[MACE-MPA-0 (machine-learned potential)] NiSi2 (space group Fm-3m), +2% biaxial strain in the (001) plane (remark: without LO-TO splitting): top zone-centre optical mode = 287 cm⁻¹
[PBEsol] CaCu2Ga3 (space group P6/mmm, hexagonal) (remark: without LO-TO splitting): top zone-centre optical mode = 260 cm⁻¹
[r2SCAN+D3(BJ)] GaSnSe3 (space group P-31m, trigonal) (remark: without LO-TO splitting): top zone-centre optical mode = 241 cm⁻¹
[HSE06] NiCu3Ag2 (space group P-3m1, trigonal) (remark: without LO-TO splitting): top zone-centre optical mode = 253 cm⁻¹
[r2SCAN] Cd3ZnSe4 (space group R3m, rhombohedral) (remark: without LO-TO splitting): top zone-centre optical mode = 222 cm⁻¹
[r2SCAN] LaAu4 (space group I4/mmm, tetragonal) (remark: without LO-TO splitting): top zone-centre optical mode = 167 cm⁻¹
[MACE-MPA-0+D3(BJ) (machine-learned potential)] LiSr2AgO4 (space group P4/mmm, tetragonal), uniaxial strain ε = -1.5% along [001] (remark: without LO-TO splitting): top zone-centre optical mode = 548 cm⁻¹
[HSE06] Sc6AlN7 (space group Immm, orthorhombic), +0.8% biaxial strain parallel to (001) (remark: without LO-TO splitting): top zone-centre optical mode = 725 cm⁻¹
[MACE-MPA-0 (machine-learned potential)] Mg2ScCu3 (space group P4/mmm, tetragonal) (remark: without LO-TO splitting): top zone-centre optical mode = 245 cm⁻¹
[HSE06] CaMgPH (space group R-3m, rhombohedral), -1% biaxial strain parallel to (11-20) (remark: without LO-TO splitting): top zone-centre optical mode = 1179 cm⁻¹
[PET-OMat-S (machine-learned potential)] Ga2AlBP4 (space group P-42m), on the lattice of Ga2AlBAs4 (remark: without LO-TO splitting): top zone-centre optical mode = 482 cm⁻¹
[SevenNet-l3i5 (machine-learned potential)] SrAgGa2Sn (space group Imm2) (remark: without LO-TO splitting): top zone-centre optical mode = 194 cm⁻¹
[r2SCAN] CaCuAl4Ge2 (space group R-3m, rhombohedral), in the CaAuAl4Ge2 lattice (remark: without LO-TO splitting): top zone-centre optical mode = 298 cm⁻¹
[SevenNet-l3i5 (machine-learned potential)] ScNbO4 (space group I4_1/a, tetragonal) (remark: without LO-TO splitting): top zone-centre optical mode = 752 cm⁻¹
[HSE06] TaPt2 (space group Immm) (remark: without LO-TO splitting): top zone-centre optical mode = 175 cm⁻¹
[HSE06] CdHgZn2Te4 (space group I-4, tetragonal) (remark: without LO-TO splitting): top zone-centre optical mode = 174 cm⁻¹
[PBEsol] Sc4N2SbTe (space group P-6m2, hexagonal) (remark: without LO-TO splitting): top zone-centre optical mode = 456 cm⁻¹
[MACE-MPA-0 (machine-learned potential)] PdZn2 (space group Fm-3m, cubic) (remark: without LO-TO splitting): top zone-centre optical mode = 165 cm⁻¹
[Stillinger-Weber (force field)] Zn2STe (space group P3m1, trigonal), uniaxial strain ε = +2% along [11-20] (remark: without LO-TO splitting): top zone-centre optical mode = 440 cm⁻¹
[r2SCAN] Au3N (space group Pm-3m) (remark: without LO-TO splitting): top zone-centre optical mode = 440 cm⁻¹
[PBEsol] NaFeS3 (space group R-3, rhombohedral) (remark: without LO-TO splitting): top zone-centre optical mode = 437 cm⁻¹
[LDA] orthorhombic Sb2S3 (remark: without LO-TO splitting): top zone-centre optical mode = 322 cm⁻¹
[rVV10] Si2Te (space group Cmcm, orthorhombic), under 2 GPa (remark: without LO-TO splitting): top zone-centre optical mode = 484 cm⁻¹
[rVV10] HfZr4S10 (space group C2/m, monoclinic) (remark: without LO-TO splitting): top zone-centre optical mode = 322 cm⁻¹
[r2SCAN+D3(BJ)-ATM] thortveitite (Sc2Si2O7) (space group C2/m, monoclinic) (remark: without LO-TO splitting): top zone-centre optical mode = 1166 cm⁻¹
[PBEsol] NaCuAl2Se4 (space group I-4, tetragonal) (remark: without LO-TO splitting): top zone-centre optical mode = 361 cm⁻¹
[PET-MAD-S 1.6 (machine-learned potential)] TiRu3C2N2 (space group I4/mmm, tetragonal) (remark: without LO-TO splitting): top zone-centre optical mode = 561 cm⁻¹
[PBEsol] SnTaNbO6 (space group Cm, monoclinic), -0.5% biaxial strain parallel to (001) (remark: without LO-TO splitting): top zone-centre optical mode = 808 cm⁻¹
[PBEsol] Ni3In2Sn (space group P6/mmm, hexagonal) (remark: without LO-TO splitting): top zone-centre optical mode = 255 cm⁻¹
[PET-MAD-S 1.6+D3(BJ) (machine-learned potential)] Ba2HFCl2 (space group P-4m2) (remark: without LO-TO splitting): top zone-centre optical mode = 850 cm⁻¹
[r2SCAN] FeCo3Pt2 (space group P2/m) (remark: doubtful: the cells may differ in a second way, such as a distortion that only some of them made, so their differences needn't come from the stated change; without LO-TO splitting): top zone-centre optical mode = 295 cm⁻¹
[PBEsol] YZn3Ga4 (space group P4/mmm, tetragonal) (remark: without LO-TO splitting): top zone-centre optical mode = 270 cm⁻¹